Calculated properties

Q: What does r²SCAN+rVV10 give for an unsupported (100) nanosheet comprising 3 cationic layers of m-Hf0.5Zr0.5O2 (P21/c) (Hf planes alternating with Zr planes, no capping or adsorbates) (remark: not checked against measurements; it may have no barrier to the lower form; only metastable)?
A: The diagonal component of the surface stress tensor along the 5.21 Å cell edge (tension positive) is 1.98 N/m, the surface stress perpendicular to the 5.21 Å cell edge (tensile positive) is -1.51 N/m and the magnitude of the surface shear stress along the 5.21 Å cell edge is 0.09 N/m.